r2SCAN+rVV10 gives wurtzite AlN with 4.17% Si on the cation sublattice and 4.17% C on the anion sublattice (zero external stress, random alloy modelled by one Al46Si2C2N46 SQS) an effective coordination number of C of 3.8 and a mean bond length of C of 1.883 Å.
PBEsol ΔSCF on r2SCAN+rVV10 geometries predicts that a C atom (bonded to 3 H and C) of intact adsorbed BuSH on bare NiAl(110) (coverage 1.08 per nm²) (remark: its lab check passed, but had no case like this; the hole is probably overscreened in this small cell) has a core-level C 1s binding energy (from the Fermi level, calibrated to one measured line) of 284.95 eV.